First-principles data

InGa12AlN14 (Pmm2) by DFT (r2SCAN) -> D<sub>calc</sub> 6.02 g/cm^3, E<sub>compound</sub> − E<sub>competing</sub> phases 23 meV atom⁻¹, cohesive energy per atom 4.49 eV atom⁻¹
AgCd3 (P-6m2), (10-10) surface by DFT (r2SCAN) -> E<sub>surf</sub> 0.6 J/m²
Mo<sub>2</sub>Si (No. 140), spin-orbit: if heavy by linear response in r2SCAN -> λ<sub>e</sub>-ph 0.67
Ba2SbI (R-3m), temperature: 300 by Boltzmann equation in r2SCAN+rVV10 -> mean phonon thermal conductivity κ<sub>ph</sub> at 300 K calculated using r2SCAN with van der Waals corrections 1.66 W/(m·K), lattice thermal conductivity along the least conductive direction at 300 K (BTE, r2SCAN) 1.24 W/(m·K), ratio of largest to smallest principal lattice thermal conductivity at 300 K from the phonon Boltzmann equation at the r²SCAN level 1.50, average phonon linewidth-to-frequency ratio at 300 K from the Boltzmann transport equation with r2SCAN 1.90 %, r2SCAN BTE coherent share of κ<sub>lat</sub> at 300 K 4.00 %